Computed values

Within PBE0-D3(BJ), the gas-phase reaction PMe2Et → PMe2 + Et is found to have a P-C distance to the leaving ligand in the reactant of 1.847 Å, a total Wiberg-Mayer bond order to the leaving ligand of 0.96, a relaxed force constant of the bond that breaks of 279 N/m, a Bader charge on the leaving ligand in the reactant of -0.50 e and an electronic dissociation energy to unrelaxed fragments of 337 kJ/mol.